Computed values

According to HSE06 on r²SCAN geometries, ZnTe (F-43m) with In on 6.25% of the Zn sites (1.1×10²¹ cm⁻³) (periodic array of neutral dopants, at the undoped r2SCAN+rVV10 lattice, no spin-orbit coupling) (remark: not checked against measurements; unreliable, as the coarse k-mesh may polarize the carriers falsely; its carriers are neither clearly free nor bound) has a valence-band-edge spin splitting ΔE_v (minority − majority) of 0.031 eV.